DFT results

When the reaction O-H* + HfCl4 → O-HfCl3* + HCl at a full inhibitor layer of p-toluidine (bound by toluidine + OH* → C7H8N* + H2O; 4.2 per nm²) on amorphous HfO2 film surface with an areal OH density of 6.7/nm² (supercell area 1.19 nm², p_gas = 10 Pa) is calculated with transition-state theory on HSE06-D3(BJ)//r²SCAN+rVV10 (remark: not checked against measurements; an unconfirmed saddle; one patch of a glass that a learned potential made; other bonds change too; with estimated vibrations), the log10 of the net rate per site in s⁻¹, ignoring competing reactions (150 °C) is -13.7, the log10 of the net rate per site in s⁻¹, ignoring competing reactions (250 °C) is -11.3 and the log10 of the net rate per site in s⁻¹, ignoring competing reactions (350 °C) is -9.7.